DFT results

According to rev-vdW-DF2, a pseudomorphic V film on Mg(0001) (remark: the same calculation in r2SCAN+rVV10 missed its lab check on wetting) has an energy per atom to add monolayer 1 from the unstrained bulk metal (negative if it wets) of 2.02 eV, an energy per atom to add monolayer 2 from the unstrained bulk metal of -0.05 eV, an energy per atom to add monolayer 3 from the unstrained bulk metal of 0.73 eV, a change in surface energy from the first monolayer, against the bulk metal of 3.67 J/m² and an energy per atom to bury the first monolayer under the substrate's top layer of -0.51 eV.
At the r2SCAN+rVV10 level, a pseudomorphic Ir film on Cu(100) (remark: this method missed its lab check on wetting) shows an energy per atom to add monolayer 1 from the unstrained bulk metal (negative if it wets) of 0.81 eV, an energy per atom to add monolayer 2 from the unstrained bulk metal of 0.48 eV, an energy per atom to add monolayer 3 from the unstrained bulk metal of 0.37 eV, a change in surface energy from the first monolayer, against the bulk metal of 2.04 J/m², a binding energy per atom of the first monolayer against free atoms (positive if bound) of 6.77 eV and an energy per atom to bury the first monolayer under the substrate's top layer of -0.17 eV.
According to r2SCAN+rVV10, a pseudomorphic Ti film on W(110) (remark: this method missed its lab check on wetting) has an energy per atom to add monolayer 1 from the unstrained bulk metal (negative if it wets) of -0.75 eV, an energy per atom to add monolayer 2 from the unstrained bulk metal of 0.04 eV, an energy per atom to add monolayer 3 from the unstrained bulk metal of 0.09 eV, a change in surface energy from the first monolayer, against the bulk metal of -1.70 J/m², a binding energy per atom of the first monolayer against free atoms (positive if bound) of 5.63 eV and an energy per atom to bury the first monolayer under the substrate's top layer of 0.52 eV.
At the RPBE level, a pseudomorphic Ti overlayer on clean TiC(100) (remark: the same calculation in r2SCAN+rVV10 missed its lab check on wetting) shows an energy per atom to add monolayer 1 from the unstrained bulk metal (negative if it wets) of 0.17 eV, an energy per atom to add monolayer 2 from the unstrained bulk metal of -0.32 eV, an energy per atom to add monolayer 3 from the unstrained bulk metal of 0.17 eV, a change in surface energy from the first monolayer, against the bulk metal of 0.28 J/m² and a binding energy per atom of the first monolayer against free atoms (positive if bound) of 4.65 eV.
At the rev-vdW-DF2 level, a pseudomorphic Ni film on Ir(110) (remark: the same calculation in r2SCAN+rVV10 missed its lab check on wetting) shows an energy per atom to add monolayer 1 from the unstrained bulk metal (negative if it wets) of -0.41 eV, an energy per atom to add monolayer 2 from the unstrained bulk metal of 0.17 eV, a change in surface energy from the first monolayer, against the bulk metal of -0.62 J/m² and an energy per atom to bury the first monolayer under the substrate's top layer of 0.64 eV.
According to r2SCAN+rVV10, a pseudomorphic Ir film on Al(100) (remark: this method missed its lab check on wetting) has an energy per atom to add monolayer 1 from the unstrained bulk metal (negative if it wets) of -0.10 eV, an energy per atom to add monolayer 2 from the unstrained bulk metal of 0.70 eV, an energy per atom to add monolayer 3 from the unstrained bulk metal of -0.12 eV, a change in surface energy from the first monolayer, against the bulk metal of -0.21 J/m², a binding energy per atom of the first monolayer against free atoms (positive if bound) of 7.68 eV and an energy per atom to bury the first monolayer under the substrate's top layer of -1.56 eV.
At the r2SCAN+rVV10 level, pseudomorphic Nb on Al(111) (remark: this method missed its lab check on wetting) shows an energy per atom to add monolayer 1 from the unstrained bulk metal (negative if it wets) of 0.71 eV, an energy per atom to add monolayer 2 from the unstrained bulk metal of 0.13 eV, an energy per atom to add monolayer 3 from the unstrained bulk metal of 0.21 eV, a change in surface energy from the first monolayer, against the bulk metal of 1.65 J/m², a binding energy per atom of the first monolayer against free atoms (positive if bound) of 6.05 eV and an energy per atom to bury the first monolayer under the substrate's top layer of -0.93 eV.
According to RPBE, pseudomorphic Au on Os(0001) (remark: the same calculation in r2SCAN+rVV10 missed its lab check on wetting) has an energy per atom to add monolayer 1 from the unstrained bulk metal (negative if it wets) of -0.40 eV, an energy per atom to add monolayer 2 from the unstrained bulk metal of 0.00 eV, an energy per atom to add monolayer 3 from the unstrained bulk metal of 0.06 eV, a change in surface energy from the first monolayer, against the bulk metal of -0.98 J/m², a binding energy per atom of the first monolayer against free atoms (positive if bound) of 2.86 eV and an energy per atom to bury the first monolayer under the substrate's top layer of 1.76 eV.